Simulation summary

At the r2SCAN+rVV10 level, a free-standing (100) film of 2 cation layers cut from antipolar orthorhombic (Pbca) HfO2 (indexed on a 10.0 × 5.2 × 5.0 Å cell, bare) (remark: the same calculation in HSE06 missed its lab check; the k-mesh can miss a band edge) shows an IE from the bulk valence band edge (two-face mean) of 7.54 eV.
According to r2SCAN, slip by 1/2[1-10] on (111) in Cu in Fm-3m (remark: not checked against measurements) has a γus (normal relaxation only) of 566 mJ/m², a fractional slip displacement at the energy maximum, relaxed only along the plane normal of 0.5 and an ideal shear strength (atoms relaxed only normal to the slip plane) of 7.12 GPa.
At the ωB97M-V/SMD//B3LYP-D4 level, the second intermediate in the aqueous cleavage of the Ti-N bond of Ti(OH)3-NH2 (a cluster model of the oxidised surface of a nitride of Ti) by H2O2 (keeping its O-O bond) (3 further explicit waters, etchant at 1 mol/L, a path on which the metal first binds the new group; at this point: with the bond whole and a new group other than water on the metal) shows a Wiberg index of the scissile Ti–N bond to the leaving group of 0.35, an IAO net charge q(Ti) of the central atom of 1.40 e and an intrinsic atomic orbital (IAO) charge of the departing nitrogen of -0.80 e.
At the HISS level, F interstitial in amorphous In-Ga-O (In:Ga = 1:2) (site of a threefold-coordinated fluoride anion at charge -1, F bound to Ga at 2.01 Å and In at 2.21 and 2.30 Å, EF at the bottom of the conduction band, with respect to ½F2) (remark: a learned potential made the glass; not checked against measurements; one site in one model; includes a lasting rearrangement of the glass) shows a formation energy in charge state -1 of -3.92 eV.
According to RPBE//r2SCAN+rVV10, the etch step (*Si)SiF3 + HF(g) + H2O(g) → *SiH + H2O(g) + SiF4(g) (HF breaking the last Si-Si back bond, with H2O as the proton's relay; once the site has reacted with 2 HF) on Si(111) with one H bonded to every outermost Si atom (cell area 1.15 nm²) (remark: not checked against measurements; the product probably lies well above its usual form) has a reaction energy from the separated reactants to the separated products of -1.29 eV.
At the scalar-relativistic Hartree-Fock level, the C–Ag pair (neutral atoms, isolated) (lowest-lying state found, central collision (b = 0), energy in the centre-of-mass frame) (remark: not checked against measurements) shows an internuclear separation at closest approach for E = 1 eV of 1.655 Å, an internuclear separation at closest approach for E = 3 eV of 1.537 Å, an internuclear separation at closest approach for E = 10 eV of 1.298 Å, an internuclear separation at closest approach for E = 30 eV of 1.057 Å, an internuclear separation at closest approach for E = 100 eV of 0.815 Å and an internuclear separation at closest approach for E = 300 eV of 0.621 Å.
According to scalar-relativistic ωB97M-V, the Fe–I pair (neutral atoms, isolated) (lowest electronic state obtained, classical binary collision, repulsive part of the potential only, energy in the centre-of-mass frame) (remark: not checked against measurements) has a momentum-transfer cross section at 100 eV of 4.51 Å², a momentum-transfer cross section at 300 eV of 2.82 Å², a momentum-transfer cross section at 1000 eV of 1.51 Å² and a momentum-transfer cross section at 3000 eV of 0.796 Å².
At the r2SCAN level, an O atom (bonded to 2 In, 1 Ga and 1 Zn; 3.57 Å from the defect) at an O vacancy holding two H (charge +2; as one H on metal and a hydroxyl; the missing O was bonded to 1 In, 1 Ga and 2 Zn; nearest metals Ga at 1.8 Å, Zn at 2.1 Å, In at 2.3 Å, Zn at 2.5 Å and Zn at 3.3 Å) in amorphous phase of InGaZnO4 (270 K/ps quench) (remark: such values missed their lab check; a learned potential made the glass) shows a ¹⁷O QCC (C_Q) of 2.42 MHz and a η (EFG) of 0.76.